First-principles data

Si(111) with one Br on each top Si atom, etch step (*Si)3SiBr + HBr(g) → (*Si)2SiBr2 + *SiH (HBr breaking the Si-Si back bond), 1.15 nm² supercell
functional: transition-state theory on r2SCAN+rVV10
remark: this method missed its lab check on barriers; a lower path may exist
log10 of the reaction rate per free site (s⁻¹) from the gas at 1 Torr and 25 °C: -62.9
log10 of the reaction rate per free site (s⁻¹) from the gas at 1 Torr and 250 °C: -35.1
log10 of the reaction rate per free site (s⁻¹) from the gas at 1 Torr and 600 °C: -20.2
log10 k (k in s⁻¹) at 25 °C, starting from the adsorbed state: -56.6
log10 k (k in s⁻¹) at 250 °C, starting from the adsorbed state: -27.7

NH<sub>2</sub>/NH-terminated a-Si<sub>3</sub>N<sub>4</sub> (4.3 NH<sub>2</sub> nm⁻², 4.3 NH nm⁻²), etch step (*N)2Si(OH)2 + H2O(g) → (*N)Si(OH)3 + *NH (H2O breaking the Si-N back bond; once the site has reacted with 1 H2O), at the Si atom initially bonded to two O (1.63, 1.66 Å) and two N (1.75, 1.79 Å), 1.75 Å bond cleaved, 1.16 nm² surface cell
functional: transition-state theory on rev-vdW-DF2//r2SCAN+rVV10
remark: r2SCAN+rVV10 missed its lab check on barriers; its edge-sharing tetrahedra may be unusually reactive; one patch of a glass that a learned potential made; one site of one small amorphous model; the surface is metastable, as it has a lower form
log10 of the reaction rate per free site in s⁻¹ from the gas phase at 1 Torr and 25 °C: -17.7
log10 of the reaction rate per free site in s⁻¹ from the gas phase at 1 Torr and 250 °C: -9.6
log10 of the reaction rate per free site in s⁻¹ from the gas phase at 1 Torr and 600 °C: -5.2
log₁₀ of the surface reaction rate constant k (s⁻¹) from the adsorbed state at 25 °C: -15.2
log₁₀ of the surface reaction rate constant k (s⁻¹) from the adsorbed state at 250 °C: -3.7
log₁₀ of the surface reaction rate constant k (s⁻¹) from the adsorbed state at 600 °C: 2.4

(2×1)-reconstructed Si<sub>0.5</sub>Ge<sub>0.5</sub>(100) surface with each dimer atom terminated by one hydrogen atom, etch step (*Ge)(*GeH)(*Si)SiH + H2O(g) → (*GeH)(*Si)SiH(OH) + *GeH (H2O breaking the Si-Ge back bond), target Si bound before the step to H at 1.49 Å, another Si at 2.36 Å and two Ge neighbours at 2.40 and 2.45 Å, 2.40 Å bond severed, in-plane cell area 1.22 nm²
functional: transition-state theory on HSE06-D3(BJ)//r2SCAN+rVV10 with a ωB97M-V cluster correction
remark: r2SCAN+rVV10 missed its lab check on barriers; one random arrangement of the alloy
log10 of the reaction rate per free site in s⁻¹ from the gas phase at 1 Torr and 25 °C: -19.2
log10 of the reaction rate per free site in s⁻¹ from the gas phase at 1 Torr and 250 °C: -10.0
log10 of the reaction rate per free site in s⁻¹ from the gas phase at 1 Torr and 600 °C: -5.0
log₁₀ of the surface reaction rate constant k (s⁻¹) from the adsorbed state at 25 °C: -13.9
log₁₀ of the surface reaction rate constant k (s⁻¹) from the adsorbed state at 250 °C: -3.4

α-cristobalite SiO<sub>2</sub>(101) with single silanols (one OH per surface Si) at 4.9 per nm², reaction Zr-O-H* + HfCl4 → Zr-O-HfCl3* + HCl (next cycle's ligand exchange; following O-H* + ZrCl4 → O-ZrCl3* + HCl and then O-ZrCl3* + H2O → O-ZrCl2(OH)* + HCl and then O-ZrCl2(OH)* + H2O → O-ZrCl(OH)2* + HCl and then O-ZrCl(OH)2* + H2O → O-Zr(OH)3* + HCl; the grafted Zr is bonded to one O and one OH of the surface), 1.63 nm² supercell
functional: transition-state theory on RPBE//r2SCAN+rVV10
remark: r2SCAN+rVV10 missed its lab check on barriers; a lower path may exist; the products lie above the transition state
log10 of the reaction rate per free site in s⁻¹ from the gas at 1 Torr and 400 °C: -3.5
log10 k (s⁻¹) for barrier crossing from the adsorbed state, 100 °C: -0.6
log10 k (s⁻¹) for barrier crossing from the adsorbed state, 200 °C: 2.3
log10 k (s⁻¹) for barrier crossing from the adsorbed state, 300 °C: 4.2
log10 k (s⁻¹) for barrier crossing from the adsorbed state, 400 °C: 5.5

pristine GaAs(001) c(4×4)β, reaction Zn(CH3)2(g) → ZnCH3* + CH3* (dissociative adsorption) at the two atoms of one dimer (bare As and bare As), site: central dimer of a block, cell area: 1.28 nm²
functional: transition-state theory on RPBE//r2SCAN+rVV10
remark: r2SCAN+rVV10 missed its lab check on barriers; other bonds change too
log10 of the reaction rate per free site in s⁻¹ from the gas at 1 Torr and 400 °C: -9.5
log10 of the reaction rate per free site in s⁻¹ from the gas at 1 Torr and 550 °C: -7.3
log10 of the reaction rate per free site in s⁻¹ from the gas at 1 Torr and 700 °C: -5.8

adsorbate-free rutile-type TiO<sub>2</sub>(110), etch step Br2(g) → Br (on 1 O) + Br (on 1 Ti) (Br2 breaking its Br-Br bond), 1.15 nm² supercell
functional: transition-state theory on r2SCAN+rVV10
remark: not checked against measurements; sensitive to the slab's thickness
log10 of the reaction rate per free site (s⁻¹) from the gas at 1 Torr and 250 °C: -1.1
log10 of the reaction rate per free site (s⁻¹) from the gas at 1 Torr and 600 °C: 0.1
log10 k (k in s⁻¹) at 25 °C, starting from the adsorbed state: -3.5
log10 k (k in s⁻¹) at 250 °C, starting from the adsorbed state: 3.2
log10 k (k in s⁻¹) at 600 °C, starting from the adsorbed state: 6.7

(110)-oriented IrO<sub>2</sub> with a clean surface, etch step CH3Cl(g) → CH3 (on 1 Ir) + Cl (on 1 Ir) (CH3Cl breaking its C-Cl bond), 1.20 nm² supercell
functional: transition-state theory on rev-vdW-DF2//r2SCAN+rVV10
remark: not checked against measurements; its electronic state is in doubt
log10 of the reaction rate per free site (s⁻¹) from the gas at 1 Torr and 600 °C: 4.2
log10 k (k in s⁻¹) at 25 °C, starting from the adsorbed state: -1.6
log10 k (k in s⁻¹) at 250 °C, starting from the adsorbed state: 4.2
log10 k (k in s⁻¹) at 600 °C, starting from the adsorbed state: 7.3

clean Ge(111)-2×2 with adatoms, reaction Si2H6(g) → Si2H5* + H* (dissociative adsorption; Si2H5 goes to the Ge rest atom and H to the Ge adatom) at an adatom and the nearest rest atom (bare Ge and bare Ge), 1.66 nm² cell
functional: transition-state theory on HSE06-D3(BJ)//r2SCAN+rVV10
remark: r2SCAN+rVV10 missed its lab check on barriers; a lower path may exist
log10 of the reaction rate per free site in s⁻¹ from the gas at 1 Torr and 300 °C: -0.6
log10 of the reaction rate per free site in s⁻¹ from the gas at 1 Torr and 400 °C: -0.2
log10 of the reaction rate per free site in s⁻¹ from the gas at 1 Torr and 500 °C: 0.0
log10 k (s⁻¹) for barrier crossing from the adsorbed state, 300 °C: 4.6
log10 k (s⁻¹) for barrier crossing from the adsorbed state, 400 °C: 5.5
log10 k (s⁻¹) for barrier crossing from the adsorbed state, 500 °C: 6.2

(10-10) face of AlN with no preadsorbed species, etch step CH2F2(g) → CH2 (on 1 N) + 2 F (each on 1 Al) (CH2F2 breaking its C-F bond), cell area 0.93 nm²
functional: transition-state theory on rev-vdW-DF2//r2SCAN+rVV10
remark: not checked against measurements
log10 of the reaction rate per free site in s⁻¹ from the gas phase at 1 Torr and 250 °C: 2.1
log10 of the reaction rate per free site in s⁻¹ from the gas phase at 1 Torr and 600 °C: 2.1
log₁₀ of the surface reaction rate constant k (s⁻¹) from the adsorbed state at 25 °C: 0.9
log₁₀ of the surface reaction rate constant k (s⁻¹) from the adsorbed state at 250 °C: 6.0
log₁₀ of the surface reaction rate constant k (s⁻¹) from the adsorbed state at 600 °C: 8.8

hydrogen-passivated (2×1) reconstruction of the silicon (001) surface, outside the reaction site, reaction Si2H6(g) → SiH3* + SiH3* (dissociative adsorption; SiH3 goes to the Si atom and SiH3 to the C atom) at the two atoms of one dimer (bare Si and bare C), 2.36 nm² supercell
functional: transition-state theory on r2SCAN+rVV10
remark: this method missed its lab check on barriers
log10 of the reaction rate per free site in s⁻¹ from the gas at 1 Torr and 400 °C: 0.9
log10 of the reaction rate per free site in s⁻¹ from the gas at 1 Torr and 600 °C: 1.1
log10 of the reaction rate per free site in s⁻¹ from the gas at 1 Torr and 800 °C: 1.3
log10 of the reaction rate per free site in s⁻¹ from the gas at 1 Torr and 1000 °C: 1.4
log10 k (s⁻¹) for barrier crossing from the adsorbed state, 400 °C: 8.4
log10 k (s⁻¹) for barrier crossing from the adsorbed state, 600 °C: 9.2

Cl-passivated Si<sub>0.75</sub>Ge<sub>0.25</sub>(001)-(2×1) strained to the Si lattice constant (−1.0%), reaction SiCl2(g) + Cl* → SiCl3* (insertion in a surface bond) at a surface Si atom, 2.36 nm² supercell
functional: transition-state theory on ωB97M-V//r2SCAN+rVV10 with a CCSD(T) cluster correction
remark: not checked against measurements; one random arrangement of the alloy
log10 of the reaction rate per free site in s⁻¹ from the gas at 1 Torr and 400 °C: -1.2
log10 of the reaction rate per free site in s⁻¹ from the gas at 1 Torr and 600 °C: -0.6
log10 of the reaction rate per free site in s⁻¹ from the gas at 1 Torr and 800 °C: -0.2
log10 of the reaction rate per free site in s⁻¹ from the gas at 1 Torr and 1000 °C: 0.1
log10 k (s⁻¹) for barrier crossing from the adsorbed state, 400 °C: 7.7
log10 k (s⁻¹) for barrier crossing from the adsorbed state, 600 °C: 8.5

hydrogen-terminated Si(001)-2×1 surface with one phosphorus atom just beneath the reaction site, reaction Si2H6(g) + H* → SiH3* + SiH4(g) (exchange with a surface group; the molecule's Si atom gives one of its own H atoms to the leaving group, and takes the surface's) at a surface Si atom, 2.36 nm² supercell
functional: transition-state theory on HSE06-D3(BJ)//r2SCAN+rVV10
remark: not checked against measurements; its electronic state is in doubt
log10 of the reaction rate per free site in s⁻¹ from the gas at 1 Torr and 400 °C: -8.4
log10 of the reaction rate per free site in s⁻¹ from the gas at 1 Torr and 600 °C: -5.9
log10 of the reaction rate per free site in s⁻¹ from the gas at 1 Torr and 800 °C: -4.2
log10 of the reaction rate per free site in s⁻¹ from the gas at 1 Torr and 1000 °C: -3.1
log10 k (s⁻¹) for barrier crossing from the adsorbed state, 400 °C: -1.3
log10 k (s⁻¹) for barrier crossing from the adsorbed state, 600 °C: 1.9

free sheet of graphene, etch step O3(g) → O (on 2 C) + O2 (near the surface, with no covalent bond to it) (O3 breaking its O-O bond), 1.30 nm² supercell
functional: transition-state theory on RPBE//r2SCAN+rVV10
remark: not checked against measurements; its electronic state is in doubt
log10 of the reaction rate per free site (s⁻¹) from the gas at 1 Torr and 25 °C: -15.7
log10 of the reaction rate per free site (s⁻¹) from the gas at 1 Torr and 250 °C: -8.1
log10 of the reaction rate per free site (s⁻¹) from the gas at 1 Torr and 600 °C: -3.9

Si(001)-(2×1) with spectator H adatoms and a single Ga atom in the closest equivalent top-layer site without a direct bond to the reaction site, reaction SiH2Cl2(g) → SiH2Cl* + Cl* (dissociative adsorption) at the two atoms of one dimer (bare Si and bare Si), Ga left uncapped by H, simulation cell 2.36 nm² in area
functional: transition-state theory on HSE06-D3(BJ)//r2SCAN+rVV10 with a ωB97M-V cluster correction
remark: r2SCAN+rVV10 missed its lab check on barriers
log10 of the reaction rate per free site in s⁻¹ from the gas at 1 Torr and 400 °C: 4.0
log10 of the reaction rate per free site in s⁻¹ from the gas at 1 Torr and 600 °C: 3.4
log10 of the reaction rate per free site in s⁻¹ from the gas at 1 Torr and 800 °C: 3.1
log10 of the reaction rate per free site in s⁻¹ from the gas at 1 Torr and 1000 °C: 2.9
log10 k (s⁻¹) for barrier crossing from the adsorbed state, 400 °C: 10.8
log10 k (s⁻¹) for barrier crossing from the adsorbed state, 600 °C: 11.0

clean (2×1)-reconstructed Si<sub>0.25</sub>Ge<sub>0.75</sub>(001) under −3.0% epitaxial strain, matched to Si, reaction Si2H6(g) → Si2H5* + H* (dissociative adsorption) at the two atoms of one dimer (bare Si and bare Si), 2.36 nm² supercell
functional: transition-state theory on r2SCAN+rVV10
remark: this method missed its lab check on barriers; one random arrangement of the alloy
log10 of the reaction rate per free site in s⁻¹ from the gas at 1 Torr and 300 °C: 4.1
log10 of the reaction rate per free site in s⁻¹ from the gas at 1 Torr and 400 °C: 3.7
log10 of the reaction rate per free site in s⁻¹ from the gas at 1 Torr and 500 °C: 3.4
log10 k (s⁻¹) for barrier crossing from the adsorbed state, 300 °C: 9.6
log10 k (s⁻¹) for barrier crossing from the adsorbed state, 400 °C: 10.0
log10 k (s⁻¹) for barrier crossing from the adsorbed state, 500 °C: 10.2

hydroxylated rutile SnO2(110), with 4.7 terminal OH and 4.7 bridging OH per nm², reaction OH* + CF3COOH → O2CCF3* + H2O (surface group's replacement), 1.29 nm² cell
functional: transition-state theory on HSE06-D3(BJ)//r2SCAN+rVV10
remark: not checked against measurements; sensitive to the slab's thickness
log10 of the reaction rate per free site in s⁻¹ from the gas at 1 Torr and 100 °C: -2.9
log10 of the reaction rate per free site in s⁻¹ from the gas at 1 Torr and 200 °C: -2.4
log10 of the reaction rate per free site in s⁻¹ from the gas at 1 Torr and 300 °C: -2.0
log10 of the reaction rate per free site in s⁻¹ from the gas at 1 Torr and 400 °C: -1.8
log10 k (s⁻¹) for barrier crossing from the adsorbed state, 100 °C: -1.1
log10 k (s⁻¹) for barrier crossing from the adsorbed state, 200 °C: 1.6